DFT results

[r2SCAN] SrHfO₃ (Pnma), treated as non-magnetic: theoretical density = 7.64 g/cc, cohesive energy = 6.99 eV per atom [experiment: SrHfO3 (orthorhombic perovskite, Pnma): density 7.6 g/cm³]
[r2SCAN] YCu₂Al₅ (Immm): theoretical density = 4.37 g/cc, E_compound − E_competing phases = 12 meV/atom, cohesive energy = 4.11 eV per atom, electronic density of states at the Fermi level N(EF) = 0.27 per eV per atom
[r2SCAN] Al₇RhW₁₂O₄₈ (P1): theoretical density = 5.15 g/cc, E_compound − E_competing phases = 21 meV/atom, cohesive energy = 6.36 eV per atom
[r2SCAN] Sr₄CuZnW₂O₁₂ (P4/m): theoretical density = 6.95 g/cc, E_compound − E_competing phases = 20 meV/atom, cohesive energy = 5.73 eV per atom
[r2SCAN] Pt₃Au₇ (C2/m): theoretical density = 19.44 g/cc, E_compound − E_competing phases = 39 meV/atom, cohesive energy = 4.03 eV per atom, electronic density of states at the Fermi level N(EF) = 0.41 per eV per atom
[r2SCAN] Tl₂WO₄ (C2): theoretical density = 7.90 g/cc, E_compound − E_competing phases = -36 meV/atom, cohesive energy = 5.12 eV per atom [experiment: Tl2WO4 (hexagonal): density 7.854 g/cm³]
[PBEsol] Hf₂BBi (P6₃/mmc): theoretical density = 12.77 g/cc, E_compound − E_competing phases = 5 meV/atom, electronic density of states at the Fermi level N(EF) = 0.44 per eV per atom
[r2SCAN] C14 YMg2 (P63/mmc): theoretical density = 2.93 g/cc, E_compound − E_competing phases = -7 meV/atom, cohesive energy = 2.63 eV per atom, electronic density of states at the Fermi level N(EF) = 0.90 per eV per atom
[r2SCAN] Sc₃Bi₂Te (P3̄m1): theoretical density = 7.08 g/cc, E_compound − E_competing phases = 29 meV/atom, cohesive energy = 4.15 eV per atom, electronic density of states at the Fermi level N(EF) = 0.40 per eV per atom
[r2SCAN+rVV10] Hg₃Cd₈CrTe₁₂ (P1): theoretical density = 6.24 g/cc, E_compound − E_competing phases = 49 meV/atom, cohesive energy = 2.32 eV per atom
[r2SCAN] Zr₄Ni₃Ir (Pmm2): theoretical density = 8.90 g/cc, E_compound − E_competing phases = 9 meV/atom, cohesive energy = 6.06 eV per atom, electronic density of states at the Fermi level N(EF) = 0.67 per eV per atom
[r2SCAN] Y₁₆FeSe₁₅S₁₆ (P1): theoretical density = 4.57 g/cc, E_compound − E_competing phases = 27 meV/atom, cohesive energy = 5.19 eV per atom, electronic density of states at the Fermi level N(EF) = 0.01 per eV per atom
[r2SCAN+rVV10] Hg₄CdTe₅ (P3m1): theoretical density = 7.42 g/cc, E_compound − E_competing phases = 8 meV/atom, cohesive energy = 1.91 eV per atom
[r2SCAN] AgZn₂AlTe₄ (I4̄2m): theoretical density = 5.44 g/cc, E_compound − E_competing phases = 5 meV/atom, cohesive energy = 2.81 eV per atom
[r2SCAN+rVV10] ferroelectric orthorhombic HfO₂: theoretical density = 10.56 g/cc, E_compound − E_competing phases = 15 meV/atom, cohesive energy = 7.98 eV per atom [experiment: HfO2 (phase not stated): cohesive energy 7.815 eV per atom (heats of formation); HfO2 (tetragonal, P42/nmc): density 10.01 g/cm³ (high-temperature phase)]
[r2SCAN] Sb(BF₄)F₄ (Cmcm): theoretical density = 3.38 g/cc, E_compound − E_competing phases = 36 meV/atom, cohesive energy = 4.18 eV per atom